Computed values

Formula & Space group & Case & lab value & Functional & Remark & Result \\
\hline
NdCuS$_2$ & P2$_1$/c & sulfur vacancy defect (VS), site 4e at 0.41 0.12 0.72 & - & r²SCAN with HSE06 band edges & - & emission width at 300 K (hole capture at charge +1) 0.38 eV \\
TiFeP & Pnma & aluminum dissolved at low concentration & - & r2SCAN meta-GGA & it replaces P & heat of solution at saturation 0.62 eV; change of volume 5.9 Å³ per solute atom \\
wurtzite gallium phosphide & P6$_3$mc & sulfur incorporated on the phosphorus sublattice (SP) & - & r²SCAN with HSE06 band edges & further charges may be stable & transition level above valence band (+1/-1) 2.11 eV; transition level below conduction band (+1/-1) 0.05 eV \\
(10$\bar{1}$2) NiAs-type barium oxide surface & - & top layer Ba, then 2 O, from the bulk band edges & BaO (Fm-3m): electron affinity = 1.3 eV & HSE06 hybrid DFT & - & electron affinity 0.08 eV \\